DFT results

Within r2SCAN+rVV10, YCoB in P4/nmm is found to have a lightness in the CIE L*a*b* color space of 74, a redness (a*) of -1, a CIELAB b* of 3 and a colour coordinate C* (CIELAB) of 3.
Ca₂NpN₃ in C2/m was studied in r2SCAN, where its D(E_F) equals 0.11 per eV per atom.
Within r2SCAN, Co₂GeS₄ in Fd3̄m is found to have an unscreened plasma energy of the conduction electrons of 2.79 eV, a lowest plasmon energy of 21.23 eV, an opaque-surface solar absorptance α_sol of 59 %, a visible light transmittance of a 10 nm film of 42 % and a mean imaginary part of the interband dielectric function from 800 to 2500 nm of 15.
Sr₃Ga₂SbO₉ in P3̄m1 was studied in r2SCAN, where its intraband plasma frequency equals 1.44 eV, its square root of the mean-square Fermi velocity equals 2.14 ×10⁵ m/s, its resistivity–mean free path product (ρλ) equals 52.2 ×10⁻¹⁶ Ω m², its minimum plasma frequency equals 0.35 eV, its largest intraband plasma frequency equals 1.74 eV and its resistivity–mean free path product along the best axis equals 35.6 ×10⁻¹⁶ Ω m².